Simulation summary

KTiPSe5 (C2/m) by HSE06+SOC → thermopower S (undoped, T = 900 K) -114 uV/K
platinum pyrophosphate (P2_1/c) by r2SCAN+SOC → thermoelectric power of the undoped crystal along its lowest-resistivity direction at 900 K -1072 uV/K, zero-doping Seebeck coefficient at 900 K in the second most conductive principal direction -1100 uV/K